Calculated properties

Within r2SCAN+rVV10, Tl4InTe3 (space group I4/mcm) is found to have a shear modulus of 15 GPa and a Young's modulus of 40 GPa.

Within DFT (r2SCAN), BaEuO$_2$ (space group #166) is found to have a shear modulus of 51 GPa and a Young's modulus of 129 GPa.

BiInO$_3$ (space group #148) was studied in r2SCAN+rVV10, where its shear modulus equals 34 GPa and its Young's modulus equals 85 GPa.

Within DFT (r2SCAN), F$_7$KSc$_2$ (space group #65) is found to have a shear modulus of 38 GPa and a Young's modulus of 99 GPa.

GdPdAl (space group P-62m) was studied in DFT (r2SCAN), where its shear modulus equals 35 GPa and its Young's modulus equals 94 GPa.

CaGaIn (space group #194) (no spin) was studied in DFT (r2SCAN), where its shear modulus equals 25 GPa and its Young's modulus equals 63 GPa.

Within DFT (r2SCAN), AlC$_2$InV$_4$ (space group #187) is found to have a shear modulus of 125.1 GPa and a Young's modulus of 303 GPa.

CuIn$_3$P$_4$Sn (space group #160) was studied in r2SCAN+rVV10, where its shear modulus equals 19 GPa and its Young's modulus equals 51 GPa.

Within DFT (r2SCAN), CdO$_3$Zr (space group #161) is found to have a shear modulus of 71 GPa and a Young's modulus of 189 GPa.

Within DFT (PBE), rutile NbO2 (space group P42/mnm) is found to have a shear modulus of 98 GPa and a Young's modulus of 259 GPa. In experiments on NbO2 (tetragonal, I41/a), the shear modulus is 97.7 GPa (298 K, Hill average from single-crystal constants, ultrasonic pulse).

cubic Laves phase Al$_2$Y was studied in DFT (r2SCAN), where its shear modulus equals 68.5 GPa and its Young's modulus equals 162 GPa.

Within r2SCAN+rVV10, AgPd$_3$Te$_2$Zn$_2$ (space group #51) is found to have a shear modulus of 26 GPa and a Young's modulus of 73 GPa.